{"formula": "Ni2TaO4", "sg": "P2/m", "case": "double counting: following, bands: r2scan, kelvin: 600", "xc": "r2SCAN+DMFT at 600 K, paramagnetic", "gap of the paramagnet by DMFT [eV]": 2.5, "paramagnet's largest lasting local moment along one axis by DMFT [μB]": 1.88, "largest instantaneous local moment along one axis by DMFT [μB]": 1.92}